formula & space group & functional & result \\
\hline
tetragonal Hf5 Rh4 Ti1 & P4/mmm & r2SCAN & Hf–Rh nearest-neighbor distance 2.79 Å; Hf–Ti nearest-neighbor distance 2.93 Å \\
tetragonal Au1 La2 Sb4 & P-4m2 & r²SCAN+rVV10 & average La Bader charge 1.54 e; average Au Bader charge -0.94 e; average Sb Bader charge -0.54 e \\